{"compound": "orthorhombic C3Nb2Sc", "space_group": "Pnma", "method": "DFT-r2SCAN", "imaginary part of the interband dielectric function at 3 eV": 15, "imaginary part of the interband dielectric function at 5 eV": 11}